Simulation summary

formula & space group & system & method & remark & result \\
\hline
beta-N$_{4}$Si$_{3}$ & - & gold in an interstitial position, charge 0, spin 1/2, about C3h symmetry, nucleus: N with 3 Si at 1.74 to 1.75 Å, 2.88 Å from the atom with the most spin, mean of 6 alike & HSE06 & - & ¹⁴N isotropic hyperfine coupling constant 4.76 MHz; nitrogen-14 anisotropic hyperfine parameter (A∥ − a)/2 1.43 MHz; ¹⁴N nuclear quadrupole coupling constant -2.31 MHz; asymmetry of the EFG tensor 0.03; atomic spin population (Voronoi partitioning) 0.032 electrons; PAW-sphere s spin population of the atom 0.002 electrons \\
wurtzite GaN & P63mc & interstitial N, charge +2, spin 1/2, about C1 symmetry, nucleus: N with 1 N at 1.18 Å and 2 Ga at 2.05 Å, part of the defect, 1.18 Å from the atom with the most spin & r²SCAN on HSE06 geometries & in a test radical the isotropic part was over 25% off the all-electron value & ¹⁴N isotropic hyperfine coupling constant 7.38 MHz; nitrogen-14 anisotropic hyperfine parameter (A∥ − a)/2 15.8 MHz \\
wurtzite AlN & P63mc & Ge on Al's site, charge 0, spin 1/2, about Cs symmetry, nucleus: N with 3 Al at 1.86 to 1.90 Å and 1 Ge at 1.99 Å, 1.99 Å from the atom with the most spin, mean of 2 alike & HSE06 & this charge is never the stable one & ¹⁴N isotropic hyperfine coupling constant 80.4 MHz; nitrogen-14 anisotropic hyperfine parameter (A∥ − a)/2 6.71 MHz; ¹⁴N nuclear quadrupole coupling constant 1.43 MHz; asymmetry of the EFG tensor 0.16; atomic spin population (Voronoi partitioning) 0.153 electrons; PAW-sphere s spin population of the atom 0.026 electrons \\
sinoite (N$_{2}$OSi$_{2}$) & - & iron atom occupying a silicon lattice site, charge +1, spin 3/2, about C1 symmetry, nucleus: N with 2 Si at 1.74 to 1.76 Å and 1 Fe at 1.80 Å, 1.8 Å from the atom with the most spin & HSE06 & the ground state is unsure & ¹⁴N isotropic hyperfine coupling constant -1.03 MHz; nitrogen-14 anisotropic hyperfine parameter (A∥ − a)/2 3.08 MHz; atomic spin population (Voronoi partitioning) 0.041 electrons; PAW-sphere s spin population of the atom -0.002 electrons; p-orbital spin population in the atom's PAW sphere 0.012 electrons \\